gaseous diethyl sulfide (Et2S), C atom (bonded to 2 H, C and S; one of 2 alike), free gas-phase molecule by r²SCAN+rVV10 -> C–H bond length 1.09 angstrom, internuclear distance of the carbon-carbon bond 1.52 angstrom, C–S bond length 1.81 angstrom
amorphous InGaZnO4 of low density (4.75 g/cm³), O atom (bonded to 2 Ga and 1 Zn; 3.45 Å from the defect) at interstitial H (charge -1; as H on metal; nearest metals In at 1.7 Å, Ga at 2.8 Å, Ga at 3.5 Å and Zn at 3.7 Å) by HSE06 on r²SCAN geometries (remark: such values missed their lab check; a learned potential made the glass; usually not the lowest form at this charge) -> ¹⁷O QCC (C_Q) 5.03 MHz
the gas-phase dissociative ionization e⁻ + SiCl2(NH2)2 → SiCl2(NH2)⁺ + NH2 + 2 e⁻ by r²SCAN-D4//ωB97X-D3(BJ) (remark: not checked against measurements) -> thermochemical threshold at 0 K 11.55 eV
gaseous MoEtCl4⁺, triplet, rearranged, cation of: tetrachloro(ethyl)molybdenum by ωB97X-D3(BJ) -> E_ZPE 1.975 eV
amorphous Al₂O₃ with a surface OH density of 7.2 nm⁻², Si atom (bonded to 3 H and Cl, and to O of the surface) of intact adsorbed SiH3Cl, coverage 0.90 × 10¹⁴ cm⁻² by HSE06 ΔSCF on r²SCAN+rVV10 geometries (remark: its lab check passed, but had no case like this; one small patch, and a learned potential made the glass; the surface is metastable, as it has a lower form; a bond of the surface opens) -> Si 2p3/2 binding energy (referenced to the vacuum level of the adsorbate-free surface, calibrated to one measured line) 106.57 eV
Si-doped β-Ga₂O₃ (C2/m, 2.5% of Ga sites substituted, 9.5×10²⁰ cm⁻³), ordered neutral dopants, site CN = 4 (O neighbors), undoped-host lattice (r2SCAN), w/o SOC by TASK on r²SCAN geometries (remark: not checked against measurements) -> E_F − E_C 0.964 eV
Pd₃Pb₂Se₂ (#166) by r²SCAN -> a_hex 5.999 angstrom, c_hex 14.642 angstrom
the gas-phase reaction [Cd(OMe)2]2 → 2 Cd(OMe)2 by PBE0-D3(BJ) (remark: not checked against measurements) -> ΔH_diss at 298 K 140.5 kJ mol⁻¹, ΔS(298 K, 1 bar) for the reaction 159 J/(mol K)
rutile TiO₂ supercell (8 formula units) with 6 Sn substituting for Ti, single quasi-random supercell, zero stress by r²SCAN+rVV10 (remark: not checked against measurements) -> ΔE relative to 0.25 TiO₂ (rutile) + 0.75 SnO₂ (rutile) 72.9 meV per formula unit
Y2CdGe2 (P4/mbm), r2SCAN structure by LAK -> specific Sharvin conductance, (001) plane 0.292 ×10¹⁵ S/m², specific Sharvin conductance, (100) plane 0.203 ×10¹⁵ S/m², specific Sharvin conductance, (110) plane 0.202 ×10¹⁵ S/m², specific Sharvin conductance, (101) plane 0.286 ×10¹⁵ S/m², specific Sharvin conductance, (111) plane 0.278 ×10¹⁵ S/m²
adsorbate-free Si(001)-2×1 with one C atom on the nearest crystallographically similar top site not bonded to the site, reaction BH3(g) → BH2* + H* (dissociative adsorption) at the two atoms of one dimer (bare Si and bare Si), 2.36 nm² surface cell by HSE06-D3(BJ)//r²SCAN+rVV10 (remark: r2SCAN+rVV10 missed its lab check on barriers) -> activation energy from the adsorbed state 0.07 eV, ΔE_TS with reactants at infinite separation as reference -2.08 eV, energy barrier of the reverse step 0.02 eV
amorphous indium-gallium oxide (1:5 In:Ga), O atom (bonded to 3 Ga; 3.22 Å from the defect) at an O vacancy holding one H (charge -1; as H on metal; the missing O was bonded to 1 In and 3 Ga; nearest metals Ga at 1.5 Å, Ga at 2.1 Å, Ga at 2.1 Å, In at 2.3 Å and In at 3.5 Å) by LAK on r²SCAN geometries (remark: such values missed their lab check; a learned potential made the glass; metals trap two of the electrons, and in HSE06 such forms are almost never as stable as charge +1) -> ¹⁷O QCC (C_Q) 5.25 MHz
wurtzite Ga₀.₆₇Sc₀.₃₃N(0001) thin-film capacitor with its top and bottom Al(111) electrodes shorted together, 8 cation planes thick, ordered alloy with zigzag chains of the rarer cation, fcc Al strained to fit the film, single domain by PBEsol on r²SCAN+rVV10 geometries (remark: the same calculation in HSE06 missed its lab check; an electrode reconstructed; an interface reacted) -> Schottky barrier for electrons Φ_Bn (P away from the contact) 0.96 eV, n-type SBH (polarization into the interface) 1.18 eV, p-type SBH (polarization away from the interface) 2.08 eV, hole SBH at the interface on the head side of the polarization vector 1.86 eV
amorphous gallium-zinc oxide (2:1 Ga:Zn), Ga atom (neighbours O at 1.82, 1.95, 1.96, 2.01 and 2.10 Å; nearest metal Ga at 3.00 Å; 5.12 Å from the defect) at an O vacancy (charge +1; the missing O was bonded to 3 Ga; nearest metals Ga at 1.7 Å, Ga at 2.4 Å, Zn at 3.3 Å, Zn at 3.4 Å and Ga at 3.5 Å) by r²SCAN (remark: a learned potential made the glass; this form is never the stable one in HSE06) -> local s spin magnetization inside the PAW sphere 0.001 electrons, atomic p spin population (PAW sphere) 0.001 electrons, d-orbital spin population in the atom's PAW sphere 0.000 electrons
amorphous indium-zinc oxide (2:1 In:Zn), O atom (bonded to 3 In and 1 Zn; 3.93 Å from the defect) at an O vacancy (charge +2; the missing O was bonded to 1 In and 3 Zn; nearest metals Zn at 2.0 Å, Zn at 2.0 Å, Zn at 2.3 Å, In at 2.7 Å and In at 3.3 Å) by r²SCAN (remark: not checked against measurements; a learned potential made the glass; without the cell's charged background, about 0.2 eV higher per unit of positive charge; with the core hole its sign may differ) -> initial-state contribution to the O 1s binding energy shift from the average over O atoms in the defect-free film -0.14 eV, initial-state O 1s core-level shift (CLS) from the same atom's binding energy in the pristine structure -0.02 eV
reaction O2* → 2 O* on Sc/Si-terminated ScSi(010) (axes c < a < b) by harmonic transition-state theory on rev-vdW-DF2 (remark: this method missed its lab check on barriers; the program warned about an electronic state; it probably has a faster way to split) -> log10 of the forward rate constant in s⁻¹ at 200 °C 10.5, log10 of the forward rate constant in s⁻¹ at 300 °C 10.9, log10 of the forward rate constant in s⁻¹ at 400 °C 11.3, log10 of the backward rate constant in site⁻¹ s⁻¹ at 300 °C and unit coverages -23.5, reactive sticking coefficient at 300 °C (log10) 0.0